With RPBE at r2SCAN's lattice, we obtain for the Al_Si–C_i center in diamond cubic Si in No. 227 (charge -1, Cs symmetry, local vibrational mode: the 3rd highest of 3, mostly of atoms other than the defect's C) a harmonic wavenumber (64-site cell, one k-point) of 530 cm-1. Calculations on the band of the N-C stretch of CH2 bonded to C and N (mixed with the N-C stretch of CH3 bonded to N; skeletal bend at Hf bonded to three N and two O; the higher in wavenumber of 2 such; one mode per cell) at the reacting site after the step O-H* + Hf(NEtMe)4 → O-Hf(NEtMe)3* + HNEtMe on α-cristobalite SiO2(101) slab bearing 4.9 single silanols (≡Si-OH) per square nanometer of surface (cell area 1.6 nm²) with rev-vdW-DF2 (remark: such values missed their lab check in r2SCAN+rVV10; the product may have lower forms) yield a harmonic wavenumber of 1146 cm-1.